r2SCAN meta-GGA predicts that V4W4Mo3 (C2/m) has a ħω_p (intraband, unscreened) of 6.07 eV, a minimum unscreened ħω_p over polarizations of 5.51 eV, a lowest volume plasmon energy E_p of 10.78 eV, a −ε′/ε″ (633 nm) of 0.05, a percentage of solar radiation absorbed by an opaque slab of 35 % and a light transmittance τ_v of a 10 nm layer of 17 %.
r2SCAN meta-GGA gives EuRu4Sb12 (Im-3) a ΔE_f of -0.36 eV atom⁻¹.
r2SCAN meta-GGA gives ScRhPdAl (F-43m) (remark: elastically unstable) a single-crystal elastic constant C11 of 151 GPa, a single-crystal elastic constant C12 of 163 GPa and a single-crystal elastic constant C44 of 69.0 GPa.
r2SCAN meta-GGA predicts that MgHf2In (P4/mmm) has a Hf quadrupolar coupling constant C_Q (absolute value) of 1203 MHz, a highest nuclear quadrupole resonance frequency of hafnium of 256 MHz, an electric field gradient (EFG) V_zz at indium nuclei of -7.27 ×10²¹ V/m², a (V_xx − V_yy)/V_zz at the In site of 0.00, an In quadrupolar coupling constant C_Q (absolute value) of 136 MHz and a highest nuclear quadrupole resonance frequency of indium of 22.6 MHz.